Simulation summary

formula & symmetry & case & functional & result \\
\hline
rhombohedral Pt3CaBaO8 & R3m & - & DFT-LDA & density 8.159 g/cm³; lattice constant c 15.70 Å; mean distance from Ca to its 6 nearest neighbours 2.380 Å; mean distance from Ba to its 6 nearest neighbours 2.533 Å \\
tetragonal Hg2MnS3 & I-4m2 & - & AM05 & largest spin moment on one atom 4.208 μB \\
ZnSnO3 & C2/m & (001) surface, 11.6 Å film & DFT-LDA & mean distance to the nearest neighbour 1.929 Å; distance between the film's outermost nuclei 10.47 Å; shortest distance between two atoms 1.854 Å \\
tetragonal Ga2Zn2Na(100) & I4/mmm & 4.0 Å film & DFT-LDA & surface energy 0.74 J/m2 \\